First-principles data

crystal	space group	case	functional	remark	result
NaLaScNbO6	C2/m	+3% uniaxial strain along [100], other dimensions held	r2SCAN meta-GGA	-	mean distance to the nearest neighbour 2.103 Å; shortest distance from Sc to its first shell of neighbours 2.082 Å; longest distance from Sc to its first shell of neighbours 2.165 Å
TaY₃O₇	Cmcm	(001) plane strained biaxially by +2%, remaining dimensions unchanged	DFT (PBE)	-	mean distance to the nearest neighbour 2.124 Å; shortest distance from Y to its first shell of neighbours 2.225 Å; longest distance from Y to its first shell of neighbours 2.697 Å
TiZrBa₂O₆	Amm2	[010]–[100] shear strain: +2.25%	DFT-LDA	-	mean distance to the nearest neighbour 2.109 Å; shortest distance from O to its first shell of neighbours 1.849 Å; longest distance from O to its first shell of neighbours 2.102 Å
La₂SSe₂	P6̄m2	(101̄0) plane strained biaxially by +2.4%, remaining dimensions unchanged	DFT (PBE)	-	mean distance to the nearest neighbour 2.972 Å; shortest distance from S to its first shell of neighbours 2.706 Å; longest distance from S to its first shell of neighbours 2.709 Å
MgHg4S5	I-4	+3% uniaxial strain along [110], other dimensions held	r2SCAN meta-GGA	-	mean distance to the nearest neighbour 2.533 Å; shortest distance from S to its first shell of neighbours 2.471 Å; longest distance from S to its first shell of neighbours 2.602 Å
NiPd	R-3m	on the lattice of NiFe	DFT (PBEsol)	-	mean distance to the nearest neighbour 2.472 Å; mean distance from the Pd site to its 12 nearest neighbours 2.479 Å
NbTi3Si3Ge	Pm	+1.5% shear strain between [010] and [001]	DFT (PBEsol)	-	mean distance to the nearest neighbour 2.558 Å; shortest distance from Nb to its first shell of neighbours 2.565 Å; longest distance from Nb to its first shell of neighbours 2.968 Å
TiHfS₂Se₂	-	2D form, +1.6% in-plane biaxial strain	r2SCAN meta-GGA	-	mean distance to the nearest neighbour 2.517 Å; height between the outermost atoms 3.066 Å; shortest distance from Ti to its first shell of neighbours 2.460 Å; longest distance from Ti to its first shell of neighbours 2.587 Å
SnPtS3Se	P3m1	+1.6% biaxial strain in the (0001) plane, other dimensions held	PBE+D3(BJ)	-	mean distance to the nearest neighbour 2.527 Å; shortest distance from Pt to its first shell of neighbours 2.426 Å; longest distance from Pt to its first shell of neighbours 2.431 Å
AlMo₄Mg	C2/m	(001) plane strained biaxially by +2.4%, remaining dimensions unchanged	r2SCAN meta-GGA	-	mean distance to the nearest neighbour 2.708 Å; shortest distance from Mg to its first shell of neighbours 2.907 Å; longest distance from Mg to its first shell of neighbours 3.335 Å
Ti2C	Fd-3m	-3% biaxial strain in the (001) plane, other dimensions held	DFT (PBE)	-	mean distance to the nearest neighbour 2.074 Å; shortest distance from Ti to its first shell of neighbours 2.074 Å; longest distance from Ti to its first shell of neighbours 2.094 Å
MnFeNi2	I-4m2	+3.6% biaxial strain in the (001) plane, other dimensions held	DFT (PBEsol)	not the ground state	mean distance to the nearest neighbour 2.559 Å; shortest distance from Fe to its first shell of neighbours 2.559 Å; longest distance from Fe to its first shell of neighbours 2.576 Å
MoWS₂Se₂	-	2D form, +0.75% in-plane biaxial strain	DFT (PBE)	-	mean distance to the nearest neighbour 2.463 Å; height between the outermost atoms 3.363 Å; shortest distance from S to its first shell of neighbours 2.423 Å; longest distance from S to its first shell of neighbours 2.427 Å
InGa2Al3N6	P3m1	-3% uniaxial strain along [0001], other dimensions held	DFT (PBEsol)	-	mean distance to the nearest neighbour 1.901 Å; shortest distance from Al to its first shell of neighbours 1.863 Å; longest distance from Al to its first shell of neighbours 1.919 Å
MoReS4	-	sheet, -1.6% biaxial strain in its plane	DFT (PBE)	-	mean distance to the nearest neighbour 2.392 Å; height between the outermost atoms 3.333 Å; shortest distance from S to its first shell of neighbours 2.378 Å; longest distance from S to its first shell of neighbours 2.454 Å
NiCuMg	P3m1	on the lattice of NiCuIn	DFT (PBEsol)	-	mean distance to the nearest neighbour 2.536 Å; mean distance from the Mg site to its 12 nearest neighbours 2.793 Å